Calculated properties

Within PET-MAD-S 1.6+D3(BJ) (machine-learned potential), RuP3 [P-1] is found to have a volume per atom of 15 A^3/atom. Nb4W5 [I4/mmm] was studied in PBEsol+DMFT, where its max. long-lived d moment (PM state) equals 0.060 Bohr magnetons, its largest instantaneous d-shell magnetic moment equals 1.713 Bohr magnetons and its mass enhancement factor equals 1.044. A neutral Se vacancy (site 2 of 5) in Hf4S2Se5Te [Pm] (48-atom cell, from the pure elements) was studied in r2SCAN+D3(BJ)-ATM (remark: doubtful: it includes the strain energy of another functional's geometry), where its formation energy E_f equals 3.9 eV. Within PET-OMat-S (machine-learned potential), CrMo2Co5 [Cmmm] (remark: doubtful: the cell and its end members may not have kept one structure) is found to have an energy of mixing ΔE_mix (reference states: Cr3Co5 and Mo3Co5, both in space group Cmmm) of -23.67 meV/atom.